At the r²SCAN+rVV10 level, the reaction aniline → NHPh* + H* (by N-H scission, opening one of the surface's Si-O bonds) on SiO2(101) in the α-cristobalite phase functionalized with Si-H groups at 4.9 nm⁻² (1.63 nm² supercell) shows a q_Bader of the reacting Si atom at the transition state of 3.20 e, a q_Bader of the reacting O atom at the transition state of -1.55 e, a q_Bader of the reacting N atom at the transition state of -1.46 e and a q_Bader of the reacting H atom at the transition state of 0.61 e.

According to r²SCAN+rVV10, the reaction Mo(CO)6 → MoC6O6(NH2)* (in which the surface's Si-N bond parts, with what it took from the surface in brackets) at a full inhibitor layer of butyltrihydroxysilane (bound by Si(nBu)(OH)3 + NH2* → SiC4H11O3* + NH3; 3.4 per nm²), less one molecule per cell, on amorphous Si3N4 with 4.3 NH2 and 4.3 NH per 100 Å² of surface (1.16 nm² supercell) (remark: one patch of a glass that a learned potential made; the reference layer relaxed to a lower form; the slab has a lower form) has a q_Bader of the reacting Si atom at the transition state of 3.07 e, a q_Bader of the reacting N atom at the transition state of -1.34 e, a q_Bader of the reacting C atom at the transition state of 0.94 e and a q_Bader of the reacting O atom at the transition state of -1.37 e.